Simulation summary

Formula & Space group & System & Theory & Remark & Result \\
\hline
ST12 germanium & - & uniaxial strain ∥ [110]: +2.4%, transverse dimensions constant & DFT-PBE & - & E$_{strain}$ 4.269 meV/atom; σ (uniaxial, tension positive) 2.605 GPa \\
Ga$_2$Al$_3$P$_2$As$_3$ & Cm & (001) plane strained biaxially by +3.6%, remaining dimensions unchanged & PET-OMat-S (machine-learned potential) & - & E$_{strain}$ 27.25 meV/atom; ⟨σ$_∥$⟩ (tension positive) 5.011 GPa \\
kesterite Cu2ZnSnSe4 & I-4 & +1% biaxial strain in the (001) plane & DFT-PBE & - & E$_{strain}$ 0.937 meV/atom; ⟨σ$_∥$⟩ (tension positive) 0.648 GPa \\
NiPt & P2 & +0.8% uniaxial strain along [001] & MACE-MPA-0 (machine-learned potential) & - & E$_{strain}$ 0.590 meV/atom; σ (uniaxial, tension positive) 1.740 GPa \\
ZrGe$_2$SiO$_8$ & Cmmm & biaxially strained by +0.8% in the (001) plane & rigid-ion Morse (force field) & - & E$_{strain}$ 2.013 meV/atom; ⟨σ$_∥$⟩ (tension positive) 3.977 GPa \\
Si$_6$GeC$_5$ & P31m & uniaxial strain ε = -3% along [11$\bar{2}$0] & DFT-r2SCAN & doubtful & E$_{strain}$ 13.80 meV/atom \\
Li$_2$GeO$_3$ (lithium metagermanate) & Cmc2$_1$ & biaxially strained by +1% in the (010) plane & rigid-ion Morse (force field) & - & E$_{strain}$ 0.745 meV/atom; ⟨σ$_∥$⟩ (tension positive) 1.091 GPa \\
Ga$_2$Al$_3$As$_5$ & I$\bar{4}$m2 & biaxially strained by +0.8% in the (001) plane & GFN1-xTB (tight binding) & - & E$_{strain}$ 0.701 meV/atom; ⟨σ$_∥$⟩ (tension positive) 0.601 GPa \\
GeSiO$_4$ & Cmmm & biaxially strained by -1.5% in the (001) plane & WC & - & E$_{strain}$ 6.150 meV/atom; ⟨σ$_∥$⟩ (tension positive) -7.445 GPa \\
SiO2 & P6222 & +2% uniaxial strain along [11-20] & non-SCC DFTB (tight binding) & - & E$_{strain}$ 2.010 meV/atom; σ (uniaxial, tension positive) 2.517 GPa \\
AgFeO2 & R-3m & +3% uniaxial strain along [1-100] & PET-OMat-S (machine-learned potential) & doubtful & E$_{strain}$ -8.701 meV/atom; σ (uniaxial, tension positive) -0.919 GPa \\
Ge$_2$Sb$_2$Te$_5$ (GST-225) & Cm & biaxially strained by +1.2% in the (100) plane & DFT-PBEsol & - & E$_{strain}$ 2.499 meV/atom; ⟨σ$_∥$⟩ (tension positive) 1.179 GPa \\
Ge$_2$BiSb$_3$Te$_8$ & Pm & +6.75% [100]/[010] shear strain & DFT-PBEsol & - & E$_{strain}$ 8.096 meV/atom; shear stress 0.764 GPa \\
3C-carborundum & - & biaxially strained by -0.5% in the (001) plane & DFT-PBE & - & E$_{strain}$ 0.728 meV/atom; ⟨σ$_∥$⟩ (tension positive) -2.169 GPa \\
TiSSe & - & freestanding sheet, ε$_{biax}$ = -1.2% in plane & PET-OMAD-S (machine-learned potential) & - & E$_{strain}$ 2.307 meV/atom; average in-plane stress σ$_{2D}$ (+ tensile, − compressive) -0.950 N/m \\
LiLaPbP2 & Pmmm & +0.75% uniaxial strain along [100] & PET-MAD-S 1.6 (machine-learned potential) & - & E$_{strain}$ 0.393 meV/atom; σ (uniaxial, tension positive) 0.721 GPa \\
WAl$_4$ & Cm & (010) plane strained biaxially by +1%, remaining dimensions unchanged & DFT-PBE & - & E$_{strain}$ 2.809 meV/atom; ⟨σ$_∥$⟩ (tension positive) 2.760 GPa \\
TiSi & Cmmm & +3% biaxial strain in the (010) plane & RPBE & doubtful & E$_{strain}$ 11.34 meV/atom \\
SiGe & P3m1 & uniaxial strain ε = +3.6% along [11$\bar{2}$0] & GFN1-xTB (tight binding) & - & E$_{strain}$ 9.221 meV/atom; σ (uniaxial, tension positive) 3.355 GPa \\
Co$_2$InSb & P2$_1$ & uniaxial strain ε = +0.75% along [001] & DFT-PBEsol & - & E$_{strain}$ 0.336 meV/atom; σ (uniaxial, tension positive) 0.980 GPa \\
MgSnAs$_2$ & R3m & uniaxial strain ε = -0.75% along [11$\bar{2}$0] & DFT-PBEsol & - & E$_{strain}$ 0.250 meV/atom; σ (uniaxial, tension positive) -0.392 GPa \\
KMgAs & P4/nmm & (100) plane strained biaxially by +3%, remaining dimensions unchanged & DFT-PBE & - & E$_{strain}$ 9.013 meV/atom; ⟨σ$_∥$⟩ (tension positive) 1.623 GPa \\
Si$_3$Ge$_2$Sn & Imm2 & uniaxial strain ε = -0.8% along [100] & DFT (LDA) & - & E$_{strain}$ 0.641 meV/atom; σ (uniaxial, tension positive) -1.142 GPa \\
Cd2TeSe & P-4m2 & -3% biaxial strain in the (001) plane & bond-order (force field) & - & E$_{strain}$ 9.140 meV/atom; ⟨σ$_∥$⟩ (tension positive) -1.672 GPa \\
Ni$_4$SiGe$_3$ & Pm & biaxially strained by +2% in the (001) plane & PET-OMAD-S (machine-learned potential) & - & E$_{strain}$ 6.799 meV/atom; ⟨σ$_∥$⟩ (tension positive) 4.111 GPa \\
Hf$_3$ZrO$_8$ & Amm2 & uniaxial strain ε = +1.6% along [100] & DFT-PBEsol & - & E$_{strain}$ 2.034 meV/atom; σ (uniaxial, tension positive) 3.810 GPa \\
SiCO$_4$ & P2$_1$ & biaxially strained by +2.4% in the (010) plane & DFT (LDA) & - & E$_{strain}$ 6.654 meV/atom; ⟨σ$_∥$⟩ (tension positive) 4.377 GPa \\
Fe$_2$Co$_2$Pd$_3$Ni & P2/m & biaxially strained by -0.8% in the (001) plane & EAM (force field) & - & E$_{strain}$ 1.614 meV/atom; ⟨σ$_∥$⟩ (tension positive) -2.561 GPa \\
MgZnO2 & P3m1 & -1% biaxial strain in the (0001) plane & rigid-ion Morse (force field) & - & E$_{strain}$ 1.201 meV/atom; ⟨σ$_∥$⟩ (tension positive) -1.667 GPa \\
InGaN$_2$ & Cm & uniaxial strain ε = -0.5% along [010] & GFN1-xTB (tight binding) & - & E$_{strain}$ 0.114 meV/atom; σ (uniaxial, tension positive) -0.517 GPa \\
WMoS$_4$ & P$\bar{3}$m1 & biaxially strained by +1% in the (0001) plane & SevenNet-0+D3(BJ) (machine-learned potential) & - & E$_{strain}$ 3.129 meV/atom; ⟨σ$_∥$⟩ (tension positive) 2.834 GPa \\
rhombohedral BFO & - & (0001) plane strained biaxially by +3%, remaining dimensions unchanged & MACE-MPA-0 (machine-learned potential) & - & E$_{strain}$ 21.33 meV/atom; ⟨σ$_∥$⟩ (tension positive) 8.081 GPa \\